With HSE06, we obtain for F_i near the a-HfO2/a-InGaZn4O7 interface (4.6 Å into the amorphous HfO2 from interface 1, bonded to 2 Hf at charge +1, bonded to 3 Hf at charge -1) (remark: one site in one model; a metastable level; includes a wider rearrangement of the stack; this method missed its lab check; includes rebonding) an E − EV of amorphous InGaZn4O7 for the vertical 0 → -1 transition of 2.99 eV, a reorganization energy in the final charge state, q = 0 → -1 of 1.74 eV and a mass-weighted displacement ΔQ between charge states 0 and -1 of 10.9 amu^½ Å.
With HSE06, we obtain for interstitial C near the interface of amorphous Al2O3 on amorphous InGaZn4O7 (1.3 Å into the amorphous Al2O3 from interface 2, bonded to 2 O + 1 Zn at charge +2, bonded to 1 Al + 1 In + 2 O at charge 0) (remark: one site in one model; one charge is only metastable; includes a wider rearrangement of the stack; not converged with the cell's size; this method missed its lab check) an E − EV of amorphous InGaZn4O7 for the vertical 0 → +1 transition of 1.20 eV, a reorganization energy in the final charge state, q = 0 → +1 of 1.30 eV and a mass-weighted displacement ΔQ between charge states +1 and 0 of 3.7 amu^½ Å.